{"formula": "tetragonal Mo5Si3", "sg": "I4/mcm", "xc": "r²SCAN + Boltzmann transport", "remark": "this method missed its lab check; the mean free path is too short for Boltzmann transport to be reliable", "electron mean free path in the a direction at 295 K, as the ρλ product over the electron-phonon resistivity [nm]": 3.82, "electron mean free path λ along c at 295 K, from the ρλ product and the phonon-limited resistivity [nm]": 3.68, "a-axis electron mean free path at 295 K (current-weighted average) [nm]": 4.24, "λ_e along c (current-weighted, T = 295 K) [nm]": 4.22}
{"formula": "B2 PdAl", "sg": "Pm-3m", "xc": "r²SCAN+SOC + Boltzmann transport", "remark": "the same calculation in r2SCAN missed its lab check", "electron mean free path at 295 K, ρλ/ρ_ph [nm]": 10.9, "current-weighted electron mean free path at 295 K [nm]": 14.4}
{"formula": "ZrAu3", "sg": "Pmmn", "case": "with the a axis shorter than b", "xc": "PBEsol + Boltzmann transport", "remark": "the same calculation in r2SCAN missed its lab check", "electron mean free path in the a direction at 295 K, as the ρλ product over the electron-phonon resistivity [nm]": 6.12, "electron mean free path in the b direction at 295 K, as the ρλ product over the electron-phonon resistivity [nm]": 5.34, "electron mean free path λ along c at 295 K, from the ρλ product and the phonon-limited resistivity [nm]": 5.11, "a-axis electron mean free path at 295 K (current-weighted average) [nm]": 6.58, "electron mean free path along [010], weighted by contribution to the current, at 295 K [nm]": 6.13, "λ_e along c (current-weighted, T = 295 K) [nm]": 5.59}
{"formula": "CaRh2Ge2", "sg": "I4/mmm", "xc": "RPBE + Boltzmann transport", "remark": "the same calculation in r2SCAN missed its lab check", "electron mean free path in the a direction at 295 K, as the ρλ product over the electron-phonon resistivity [nm]": 11.6, "electron mean free path λ along c at 295 K, from the ρλ product and the phonon-limited resistivity [nm]": 14.3, "a-axis electron mean free path at 295 K (current-weighted average) [nm]": 12.5, "λ_e along c (current-weighted, T = 295 K) [nm]": 14.6}
{"formula": "MoNi3", "sg": "Pmmn", "case": "with the a axis shorter than b", "xc": "RPBE + Boltzmann transport", "remark": "the same calculation in r2SCAN missed its lab check", "electron mean free path in the a direction at 295 K, as the ρλ product over the electron-phonon resistivity [nm]": 4.03, "electron mean free path in the b direction at 295 K, as the ρλ product over the electron-phonon resistivity [nm]": 4.58, "electron mean free path λ along c at 295 K, from the ρλ product and the phonon-limited resistivity [nm]": 4.43, "a-axis electron mean free path at 295 K (current-weighted average) [nm]": 4.83, "electron mean free path along [010], weighted by contribution to the current, at 295 K [nm]": 4.97, "λ_e along c (current-weighted, T = 295 K) [nm]": 5.52}
{"formula": "Li2RhGa", "sg": "F-43m", "xc": "RPBE + Boltzmann transport", "remark": "the same calculation in r2SCAN missed its lab check", "electron mean free path at 295 K, ρλ/ρ_ph [nm]": 11.5, "current-weighted electron mean free path at 295 K [nm]": 12.0}
{"formula": "B2 MgAu", "sg": "Pm-3m", "xc": "PBEsol + Boltzmann transport", "remark": "the same calculation in r2SCAN missed its lab check", "electron mean free path at 295 K, ρλ/ρ_ph [nm]": 15.6, "current-weighted electron mean free path at 295 K [nm]": 16.9}
{"formula": "orthorhombic Ni2Si", "xc": "PBEsol + Boltzmann transport", "remark": "the same calculation in r2SCAN missed its lab check", "electron mean free path in the a direction at 295 K, as the ρλ product over the electron-phonon resistivity [nm]": 6.10, "electron mean free path in the b direction at 295 K, as the ρλ product over the electron-phonon resistivity [nm]": 7.00, "electron mean free path λ along c at 295 K, from the ρλ product and the phonon-limited resistivity [nm]": 6.46, "a-axis electron mean free path at 295 K (current-weighted average) [nm]": 7.23, "electron mean free path along [010], weighted by contribution to the current, at 295 K [nm]": 8.25, "λ_e along c (current-weighted, T = 295 K) [nm]": 7.07}